First-principles data

compound; system; theory; remark; result
amorphous Si₃N₄ with 4.3×10¹⁴ cm⁻² NH₂ and 4.3×10¹⁴ cm⁻² NH; "bis(ethylcyclopentadienyl)ruthenium adsorbed on a full inhibitor layer of phenol (bound by phenol → C6H5O* + H*; 1.7 per nm²), less one molecule per cell,, 1.16 nm² cell"; optB88-vdW//r2SCAN+rVV10; "not checked against measurements; one patch of a glass that a learned potential made; the slab has a lower form"; molecular adsorption energy (negative if bound) -1.50 eV
clean W(110); "SiH3(NSi2H6) adsorbed on a full inhibitor layer of aniline (bound by aniline → C6H6N* + ½ H2; 2.7 per nm²), less one molecule per cell,, 1.48 nm² cell, gas at 10 Pa"; transition-state theory on r2SCAN+rVV10; "not checked against measurements; with estimated vibrations"; log10(θ) at adsorption-desorption equilibrium for the intact molecule, 250 °C, reactions ignored 0.0
amorphous SiO2 with 4.1 OH per nm²; "dicarbonyl(methylcyclopentadienyl)(nitrosyl)molybdenum adsorbed on a full inhibitor layer of acetic acid (bound by AcOH + OH* → C2H3O2* + H2O; 3.4 per nm²), less one molecule per cell,, 1.45 nm² cell"; r2SCAN+rVV10; "one patch of a glass that a learned potential made; the slab has a lower form"; "nearest-neighbor distance from the molecule's O to inhibitor C 2.76 Å; h(Mo) of the precursor above the uppermost heavy atom of the unperturbed layer -0.1 Å; net Bader charge on the adsorbed molecule 0.01 e"
Al₂O₃ (amorphous, bare surface); reaction SiMe3(NMe2) → SiC4H12N* + CH3* (SiMe3(NMe2) = (dimethylamino)trimethylsilane), 1.11 nm² cell, gas at 10 Pa; transition-state theory on r2SCAN+rVV10; "this method missed its lab check on sticking probabilities; one patch of a glass that a learned potential made; the product can fall back, so it assumes a further step that takes 1 s"; "log10 of the net turnover frequency in s⁻¹ at 150 °C, neglecting competing reactions 0.4; log10 of the net turnover frequency in s⁻¹ at 250 °C, neglecting competing reactions 2.6; log10 of the net turnover frequency in s⁻¹ at 350 °C, neglecting competing reactions 3.3; log10 of the net turnover frequency in s⁻¹ at 450 °C, neglecting competing reactions 1.2"
amorphous HfO₂ with 6.7 OH per nm² after the reaction O-H* + Ru(C₆H₆)(chd) → O-Ru(C₆H₆)(chd·H)*; reaction Ru(C6H6)(chd·H)* + H2 → Ru(chd·H)(H2)* + C6H6 (with the co-reactant's H-H bond parted), 1.19 nm² cell; optB88-vdW//r2SCAN+rVV10; "not checked against measurements; a structure isn't fully relaxed; one patch of a glass that a learned potential made"; "reaction energy to the adsorbed products, relative to the separated reactants -0.48 eV; energy of the separated products relative to the separated reactants 0.41 eV; E_des of the gaseous product 0.89 eV"
clean Ru(101̄0); "HfCl4 adsorbed on a full inhibitor layer of (dimethylamino)trimethylsilane (bound by SiMe3(NMe2) → SiC5H14N* + ½ H2; 2.2 per nm²), 0.92 nm² cell, gas at 10 Pa"; transition-state theory on rev-vdW-DF2//r2SCAN+rVV10; "not checked against measurements; it binds more strongly between the inhibitors; its electronic state is in doubt; r2SCAN+rVV10's magnetism here may be an artefact; with estimated vibrations"; log10(θ) at adsorption-desorption equilibrium for the intact molecule, 250 °C, reactions ignored -7.5
pristine TiN(100); reaction NiCp2 → Ni(C5H5)* + C5H5* (NiCp2 = bis(cyclopentadienyl)nickel), 1.16 nm² cell, gas at 10 Pa; transition-state theory on optB88-vdW//r2SCAN+rVV10; "r2SCAN+rVV10 missed its lab check on sticking probabilities; from a constrained structure, not a true saddle; the adsorbed molecule has a nearly broken bond; with estimated vibrations"; "Arrhenius activation energy referenced to the adsorbed state at 250 °C 0.49 eV; decadic logarithm of the rate coefficient in s⁻¹ for reaction out of the adsorbed state at 250 °C 8.4"
amorphous MoO3 with 4.1 OH per nm² (a model of molybdenum's native oxide), carrying the product of MoOCl4 → MoOCl3* + Cl*; reaction MoOCl3* + H2 → MoHCl3(OH)*, 1.46 nm² cell; HSE06-D3(BJ)//r2SCAN+rVV10; "not checked against measurements; one patch of a glass that a learned potential made; the precursor's own reaction is doubtful"; "energy barrier with respect to the adsorbed state 2.29 eV; transition-state energy referenced to the reactants at infinite separation 2.25 eV; reaction energy to the adsorbed products, relative to the separated reactants 0.99 eV"
bare cubic TaN(100), distorted; "reaction MoCl5 → MoCl4* + Cl* at a full inhibitor layer of (dimethylamino)trimethylsilane (bound by SiMe3(NMe2) → SiC5H14N* + ½ H2; 1.9 per nm²), less one molecule per cell,, 1.54 nm² cell, gas at 10 Pa"; transition-state theory on rev-vdW-DF2//r2SCAN+rVV10; "not checked against measurements; its electronic state is in doubt; the ideal slab's distortion is peculiar to this cell; the product can fall back, so it assumes a further step that takes 1 s; with estimated vibrations"; "log10 of the net turnover frequency in s⁻¹ at 250 °C, neglecting competing reactions 0.8; log10 of the net turnover frequency in s⁻¹ at 400 °C, neglecting competing reactions 0.6; log10 of the net turnover frequency in s⁻¹ at 550 °C, neglecting competing reactions 0.5"
clean Mo(110); "tricarbonyl(cycloheptatriene)molybdenum adsorbed on a full inhibitor layer of acetic acid (bound by AcOH → C2H3O* + O* + ½ H2; 3.9 per nm²), 1.54 nm² cell"; transition-state theory on optB88-vdW//r2SCAN+rVV10; "not checked against measurements; with estimated vibrations"; "activation energy of non-dissociative desorption at 250 °C (Arrhenius) 0.82 eV; log10 of the first-order rate constant for molecular desorption in s⁻¹ at 150 °C 8.1; log10 of the first-order rate constant for molecular desorption in s⁻¹ at 250 °C 10.0; log10 of the first-order rate constant for molecular desorption in s⁻¹ at 350 °C 11.3"
amorphous WO₃ with 4.1 OH/nm² (model of the native oxide on W); reaction O-H* + Mo(PhEt)2 → O-Mo(PhEt)(PhEt·H)* (Mo(PhEt)2 = bis(ethylbenzene)molybdenum), 1.46 nm² cell; optB88-vdW//r2SCAN+rVV10; "r2SCAN+rVV10 missed its lab check on barriers; a lower path may exist; a spin crossing wasn't calculated; an electron probably moves on adsorption; one patch of a glass that a learned potential made; the adsorbed molecule is an ion; the path was followed in a higher electronic state"; energy barrier with respect to the adsorbed state 1.02 eV
bare Ir(111); reaction Hf(NMe2)4 → Hf(NMe2)3* + NMe2* (Hf(NMe2)4 = tetrakis(dimethylamido)hafnium), 1.02 nm² cell; RPBE//r2SCAN+rVV10; "r2SCAN+rVV10 missed its lab check on barriers; crowded by its periodic images; the saddle may be that of another motion"; "energy barrier with respect to the adsorbed state 0.70 eV; transition-state energy referenced to the reactants at infinite separation 0.63 eV"